Computed values

Task: estimate the r2SCAN+rVV10 result for mode I cleavage on (11-20) in C in P6<sub>3</sub>/mmc, #194 (layered graphitic form, cut through a 1.23 Å gap between planes of atoms) (remark: not checked against measurements).
Answer: unrelaxed cleavage energy (total for both faces) 13.06 J/m2, ideal cleavage strength (rigid separation) 117.7 GPa, opening δ at σ<sub>max</sub> 0.5 Å and unrelaxed work of separation per bond broken 5.78 eV

Task: estimate the PBEsol result for fcc rhodium(111) electrodes sandwiching roughly 10 Å of melt-quenched W<sub>2</sub>N (lowest in energy of 3 small cells sampled, bottom-to-top listing, close-packed rows in parallel, both electrodes aligned) (remark: the same calculation in r2SCAN missed its lab check; a learned potential made the glass).
Answer: W<sub>sep</sub>,rigid at the weakest cut 4.14 J/m2, relaxed W<sub>sep</sub>, weakest rigid-cut plane 4.04 J/m2, rigid work of adhesion of the bottom Rh/W<sub>2</sub>N interface 5.96 J/m2 and rigid W<sub>sep</sub> at the W<sub>2</sub>N/upper Rh interface 6.21 J/m2